Q: What does r2SCAN meta-GGA give for a neutral zinc-site vacancy in ZnPd2Zr in Pmmn?
A: The vacancy-induced change in total magnetic moment is 0.00 Bohr magnetons.

Q: What does r2SCAN+rVV10 give for a neutral Te vacancy in Sn3Te4 in R-3m?
A: The vacancy-induced change in total magnetic moment is 0.00 Bohr magnetons.

Task: estimate the r2SCAN+rVV10 result for a neutral Cd vacancy in MgCdZn2O4 in I-42m.
Answer: vacancy-induced change in total magnetic moment 2 Bohr magnetons

Q: What does r2SCAN+rVV10 give for a neutral silver-site vacancy in BiAg8Te6 in R-3?
A: The vacancy-induced change in total magnetic moment is 0.00 Bohr magnetons.

Task: estimate the r2SCAN meta-GGA result for a neutral oxygen-site vacancy in orthorhombic perovskite HfSrO3 in Pnma.
Answer: vacancy-induced change in total magnetic moment 0.00 Bohr magnetons

Task: estimate the r2SCAN meta-GGA result for a neutral nitrogen-site vacancy in Zr5Hf3N8 in R-3m.
Answer: vacancy-induced change in total magnetic moment 0.00 Bohr magnetons

Task: estimate the r2SCAN+rVV10 result for a neutral zinc-site vacancy in Zn2CdSe3 in Cc.
Answer: vacancy-induced change in total magnetic moment 0.34 Bohr magnetons

Q: What does r2SCAN meta-GGA give for a neutral S vacancy in K2MoS4 in Pnma?
A: The vacancy-induced change in total magnetic moment is 0.00 Bohr magnetons.